## orthorhombic Ga₂Se₅ (space group Pnn2), temperature: 900, bands: hse06, carriers: holes, doping: 19
r2SCAN's bands fitted to HSE06's (with spin-orbit coupling) results
HSE06+SOC band gap of the bands used: 1.99 eV

## monoclinic HgCu₂SiTe₂S₂ (space group C2)
r2SCAN's bands fitted to HSE06's (with spin-orbit coupling) results
HSE06+SOC band gap of the bands used: 0.96 eV

## orthorhombic PtRb₂Se₂ (space group Immm), temperature: 600, bands: hse06, carriers: electrons, doping: 19
r2SCAN's bands fitted to HSE06's (with spin-orbit coupling) results
HSE06+SOC band gap of the bands used: 2.06 eV

## CdZnSb4 (space group P41), temperature: 600, bands: hse06, carriers: electrons, doping: 19
r2SCAN's bands fitted to HSE06's (with spin-orbit coupling) results
HSE06+SOC band gap of the bands used: 1.13 eV